Computed values

| compound | symmetry | system | method | remark | result |
|---|---|---|---|---|---|
| gaseous Ba(OH) | - | name: hydroxobarium | PBE0-D3(BJ)//ωB97X-D3(BJ) | not checked against measurements | vertical IP 4.57 eV; ionization energy (adiabatic) 4.52 eV; vertical electron affinity (VEA) 0.60 eV; EA_adiab 0.62 eV; first VDE of the corresponding monoanion 0.63 eV |
| Mo(110) slab with a p(2×1) array of O adatoms in threefold-coordinated hollows (½ monolayer) | - | O atom (in CO; bonded to C) of reacted Mo(CO)6 (split into C5MoO5 (on Mo and O) and CO (on Mo)), coverage 0.89 per nm² | RPBE ΔSCF on r2SCAN+rVV10 geometries | its lab check passed, but had no case like this; other products may be lower | O 1s core-level binding energy (CLBE, Fermi-level reference, aligned to one measured peak) 531.36 eV |
| bare Cu(111) surface | - | reaction [C4H9O3P]H* + Hf(NEtMe)4 → [C4H9O3P]Hf(NEtMe)3* + HNEtMe (Hf(NEtMe)4 = tetrakis(ethylmethylamido)hafnium) at a full inhibitor layer of butylphosphonic acid (bound by BuPO3H2 → PC4H10O3* + ½ H2; 5.4 per nm²), less one molecule per cell,, 1.48 nm² cell | optB88-vdW//r2SCAN+rVV10 | not checked against measurements; a chelated product may be lower; a product has no bond to the surface, and might desorb; the reference layer relaxed to a lower form | energy change of reaction from isolated reactants to adsorbed products -0.53 eV |
| gaseous RuI2(CO)4 | - | name: tetracarbonyldiiodoruthenium | PBE0-D3(BJ)//ωB97X-D3(BJ) | not checked against measurements; probably a little low, as the bonds to iodine come out too short | vertical electron affinity (VEA) 1.04 eV; vertical detachment energy of the anion (weakly bound fragments) 3.14 eV |
| yttrium aluminum garnet (Y3Al5O12) | - | Ga at the Y position, in the growth that favours it most, with chemical potentials relative to the elements of -3.63 eV for Ga and -8.43 eV for Y | r2SCAN with HSE06 band edges | not checked against measurements | E_form at the VBM (q = +2) 0.54 eV; E_form at the VBM (q = 0) 1.72 eV; E_form at the VBM (q = -1) 6.82 eV; E_form at the VBM (q = -2) 11.77 eV; formation energy with the Fermi level at midgap 1.72 eV |
| amorphous In-Zn mixed oxide with a molar In-to-Zn ratio of 1:1 | - | O atom (bonded to 3 In and 1 Zn; to 2 In and 1 Zn without the defect; 3.49 Å from the defect) at interstitial H (charge +1; as a hydroxyl; nearest metals In at 2.6 Å, In at 2.6 Å, In at 2.7 Å, In at 2.8 Å and In at 2.8 Å) | r2SCAN meta-GGA | such values missed their lab check; a learned potential made the glass; includes a lasting rearrangement of the glass | ¹⁷O C_Q 2.64 MHz; η (EFG) 0.80 |
| monoclinic Ga2O3 | - | W at the Ga position, in its lowest form at each charge | r2SCAN meta-GGA | not checked against measurements | (2+/3+) defect level above the top of the valence band 1.26 eV; pressure coefficient of ε(+3/+2) − EV -9 meV/GPa; pressure coefficient of the depth of the (+3/+2) charge transition level below the conduction band edge 54 meV/GPa |
| wurtzite InN | - | H at the N position, charge +2, no free-carrier scattering, 1e20 defects/cm³, 300 K, relaxation-time approximation | r2SCAN + T-matrix and Boltzmann transport | this method missed its lab check on dopants that give free carriers; the defect's scattering is probably a little low; rough, as an atom is too loosely held to be harmonic | frequency up to which the spectral thermal conductivity integrates to 50% of κ_lat 2.0 THz; mean free path below which phonons carry 50% of the heat 62 nm |
| polar orthorhombic ZrO2 | - | Ti in an interstitial position | r2SCAN with HSE06 band edges | a lower state may be missing; such peaks were too low in GaN | peak emission energy Eem for hole capture at charge +3 (if radiative) 1.55 eV |
| amorphous SiO2 containing one OH for every six silicon atoms (simulated as Si36O75H6) | - | one HF molecule, at one cell's bottleneck, in a ring of 9 Si and 9 O atoms, centred 2.17 Å from the nearest atom of the undisturbed glass, closest contact H to O 1.73 Å, at the transition state | r2SCAN+rVV10 | the glass is a bond-switching model | highest harmonic vibrational wavenumber of the guest in the rigid glass 3720 cm-1; 2nd highest guest harmonic frequency in the frozen-host approximation 660 cm-1; rigid-host harmonic frequency ω of guest mode 3 (in descending order of frequency) 500 cm-1; 4th highest guest harmonic frequency in the frozen-host approximation 240 cm-1; 5th highest guest harmonic frequency in the frozen-host approximation 90 cm-1 |
| an adlayer of Cp on Ru(10-15) | - | 1.69 nm² cell | rev-vdW-DF2 | not checked against measurements | average formation energy per adsorbate at a coverage of 0.6 nm⁻², relative to gas-phase CH4 and H2 3.27 eV; average formation energy per adsorbate at a coverage of 1.2 nm⁻², relative to gas-phase CH4 and H2 3.40 eV; average formation energy per adsorbate at a coverage of 1.8 nm⁻², relative to gas-phase CH4 and H2 3.45 eV; average formation energy per adsorbate at a coverage of 2.4 nm⁻², relative to gas-phase CH4 and H2 3.46 eV; average formation energy per adsorbate at a coverage of 3.0 nm⁻², relative to gas-phase CH4 and H2 3.75 eV; average formation energy per adsorbate at a coverage of 3.5 nm⁻², relative to gas-phase CH4 and H2 4.10 eV |
| LuNiGa | Pnma, #62 | r2SCAN structure, axes b < a < c | PBEsol + Boltzmann transport with a constant mean free path | not checked against measurements | transverse Lorentz-force magnetoresistance Δρ/ρ (mean over three axes, B × MFP = 100 T nm) 2.2 %; transverse Lorentz-force magnetoresistance Δρ/ρ (mean over three axes, B × MFP = 1000 T nm) 48 %; longitudinal orbital MR (three-axis average, field × mean free path = 100 T nm) 1.2 %; longitudinal orbital MR (three-axis average, field × mean free path = 1000 T nm) 22 % |